First-principles data

*CH$_{3}$CNCH$_{3}$ → *CH$_{3}$NCCH$_{2}$ + *H over Cu(111) by optB88-vdW//rev-vdW-DF2 (remark: not checked against measurements) → reaction energy at infinite separation of the adsorbed species 0.87 eV
CH$_{2}$CCH* decomposition to CH$_{2}$* + CHC* on an Si-terminated MnP-type RhSi(011) slab with axes labelled so that b < a < c by optB88-vdW//rev-vdW-DF2 (remark: not checked against measurements) → reaction energy at infinite separation of the adsorbed species 0.67 eV
gaseous AlBr3, name: aluminium tribromide by ωB97X-D3(BJ) → Al Hirshfeld charge 0.45 e, net charge on each Br atom from Hirshfeld population analysis -0.15 e
amorphous In-Ga-Zn-O (In:Ga:Zn = 3:1:2), O atom (bonded to 1 In and 2 Zn; 3.09 Å from the defect) at an O vacancy holding two H (charge +2; as one H on metal and a hydroxyl; the missing O was bonded to 2 In and 1 Ga; nearest metals In at 2.1 Å, In at 2.4 Å, Ga at 2.4 Å, Ga at 3.2 Å and Zn at 3.5 Å) by r2SCAN meta-GGA (remark: not checked against measurements; a learned potential made the glass; without the cell's charged background, about 0.2 eV higher per unit of positive charge; with the core hole its sign may differ) → O 1s BE shift (initial state only) vs. mean O BE of the defect-free film 0.01 eV, defect-induced initial-state shift in the O 1s binding energy of the same atom 0.17 eV
surface dissociation step CO(ad) → C(ad) + O(ad) on CoSi$_{2}$(110), Co/Si termination by optB88-vdW//rev-vdW-DF2 (remark: not checked against measurements) → reaction energy at infinite separation of the adsorbed species -0.15 eV
amorphous In-Ga-Zn-O (In:Ga:Zn = 2:2:1), O atom (bonded to 2 In and 1 Ga; 3.17 Å from the defect) at interstitial H (charge -1; as H on metal; nearest metals In at 1.9 Å, In at 2.0 Å, In at 2.8 Å, In at 3.1 Å and In at 3.4 Å) by LAK on r2SCAN geometries (remark: such values missed their lab check; a learned potential made the glass; usually not the lowest form at this charge) → ¹⁷O quadrupole coupling C_Q (eQV_zz/h) 3.19 MHz
sulfur at the coincidence interface of copper (111) with silicon-terminated 3C-SiC(111), solute coverage 1 atom per 0.72 nm², 13:9 coincidence cell, 13.9° rotation, SiC strained -1.4% and -1.4% by RPBE (remark: the same calculation in r2SCAN missed its lab check; an idealized interface, with no sites tried inside the SiC; the conductor would break within itself first) → Rice-Wang strengthening energy per solute atom (positive = strengthening, negative = embrittling), solute remaining on the Cu surface -0.73 eV
gas-phase dissociative ionization e⁻ + AlMe2(NEt2) → AlMe2⁺ + NEt2 + 2 e⁻ by PBE0-D3(BJ)//ωB97X-D3(BJ) (remark: not checked against measurements) → minimum energy thermochemically required for the reaction at 0 K 10.00 eV
α-AlF$_{3}$(01$\bar{1}$2) (CN = 5 site), top Al atom (originally bonded to 5 F) carrying 2 Cl (the surface has 2 F fewer), 1.92 nm² surface cell by r2SCAN+rVV10 (remark: a state may be metastable) → Bader charge on Al 2.61 e, total Bader charge on the ligands -1.59 e, Δz of the Al atom (positive outward) 0.15 angstrom, shortest Al-surface bond distance, d$_{min}$ 1.77 angstrom, no. of Al-surface bonds left 4
amorphous SiO2 with 4.1 OH per nm², surface O atom (bonded to 2 Si; 2.8 Å below the surface's top heavy atom; one of 14 alike) by r2SCAN+rVV10 (remark: one small patch, and a learned potential made the glass; the surface is metastable, as it has a lower form) → O-Si bond distance 1.61 angstrom
rutile TiO2 with 2 Sc for Ti and 2 Sb for Ti in 8 formula units, lowest arrangement found, stress-free, space group C2/m, the ideal rutile cell's axes a ≤ b, single domain at 0 K and fixed strain by GGA-PBEsol (remark: the same calculation in r2SCAN+rVV10 missed its lab check; undoped rutile TiO2 comes out much too soft) → large-signal ε$_{r}$ (E ∥ b, ±1 MV/cm) 47.1, induced dielectric polarization P$_{ind}$ (E ∥ b, 1 MV/cm) 4.08 μC/cm², charged energy density for a b-axis field of 1 MV/cm 2.01 J/cm³
clean (0001) facet of α-Al$_{2}$O$_{3}$, reaction AlCl3* + CO(g) → AlCl3(CO)* at a top Al atom (originally bonded to 3 O), 1.37 nm² surface cell by RPBE//r2SCAN+rVV10 (remark: not checked against measurements; a state may be metastable) → reaction energy ΔE for taking up the ligand 1.87 eV
gas-phase dissociative ionization e⁻ + HfCl4(py) → HfCl4 + pyridine⁺ + 2 e⁻, py: pyridine by r2SCAN-D4//ωB97X-D3(BJ) (remark: not checked against measurements) → minimum energy thermochemically required for the reaction at 0 K 9.79 eV
low-density amorphous structure of InGaZnO$_{4}$ at 4.75 grams per cubic centimetre, In atom (neighbours O at 2.04, 2.06, 2.20 and 2.25 Å; nearest metal In at 3.26 Å; 2.31 Å from the defect) with the most spin in its sphere at an O vacancy (charge +1; the missing O was bonded to 3 In; nearest metals In at 2.1 Å, In at 2.3 Å, In at 2.5 Å, Ga at 3.2 Å and Zn at 3.6 Å) by r2SCAN meta-GGA (remark: not checked against measurements; a learned potential made the glass; it may ionize in a larger cell; this method's Ga and In couplings were 30 to 70% too small in two measured radicals; the isotropic part lacks core polarization; this form is never the stable one in HSE06) → isotropic part of the ¹¹⁵In hyperfine tensor 1511 MHz, smallest-magnitude principal value of the ¹¹⁵In hyperfine tensor 1499 MHz, ¹¹⁵In hyperfine interaction along the principal axis of second-strongest coupling 1503 MHz, largest-magnitude eigenvalue of the In-115 hyperfine matrix 1530 MHz
homogeneous gas-phase protolytic reaction between HfCl$_{4}$ and N$_{2}$H$_{4}$ producing Hf(NH$_{2}$NH)Cl$_{3}$ and HCl by transition-state theory with Eckart tunneling on CCSD(T)//ωB97X-D3(BJ) (remark: the same calculation in ωB97M-V missed its lab check on rates; its basis overbinds saddles with such heavy atoms, so the barrier is probably too low) → log10 of the bimolecular rate constant in cm³/(molecule·s) at 100 °C (high-pressure limit) -15.6, log10 of the bimolecular rate constant in cm³/(molecule·s) at 200 °C (high-pressure limit) -15.2, log10 of the bimolecular rate constant in cm³/(molecule·s) at 300 °C (high-pressure limit) -14.9, log10 of the bimolecular rate constant in cm³/(molecule·s) at 400 °C (high-pressure limit) -14.7
the aqueous half-reaction [Fe(OH)4]⁻ + e⁻ ⇌ [Fe(OH)4]²⁻ by r2SCAN-D4/SMD//B3LYP-D4 with no outer waters and a literature proton hydration energy (remark: the same calculation in ωB97M-V/SMD missed its lab check; the method's mean absolute error on like measurements is 0.26 V) → standard reduction potential E° versus the standard hydrogen electrode -1.65 V